Q: What does rev-vdW-DF2 give for Lu3TlC (Pm-3m)?
A: The mean density of states in a window of roughly ±0.2 eV centred on EF is 0.114 states/eV per atom.

Q: What does TM give for La2Au2SbP (P3m1, trigonal)?
A: The mean density of states in a window of roughly ±0.2 eV centred on EF is 0.423 states/eV per atom.

Task: estimate the BEEF-vdW result for W3Zn (Pm-3n, cubic) (lattice parameters set to Nb3Zn values).
Answer: mean density of states in a window of roughly ±0.2 eV centred on EF 0.452 states/eV per atom

Q: What does DFT-PBEsol give for Ti4RuPd (P4/mmm) (-3% biaxial strain in the (001) plane) (remark: doubtful: the average over energy may be far from the value at the Fermi level itself, and can even change the other way)?
A: The mean density of states in a window of roughly ±0.2 eV centred on EF is 0.742 states/eV per atom.

Q: What does vdW-DF-cx give for Zr2Te (P-3m1, trigonal)?
A: The mean density of states in a window of roughly ±0.2 eV centred on EF is 0.439 states/eV per atom and the average electron speed at the Fermi level is 2.122 10⁵ m/s.

Task: estimate the rSCAN result for HfHgTe2 (P3m1).
Answer: mean density of states in a window of roughly ±0.2 eV centred on EF 0.128 states/eV per atom

Task: estimate the r2SCAN+rVV10+SOC result for Lu2RuNi3 (R-3m, rhombohedral) (-1.2% biaxial strain parallel to (10-10)).
Answer: mean density of states in a window of roughly ±0.2 eV centred on EF 0.894 states/eV per atom

Task: estimate the TPSS result for TiZn3 (P63/mmc, hexagonal).
Answer: mean density of states in a window of roughly ±0.2 eV centred on EF 0.477 states/eV per atom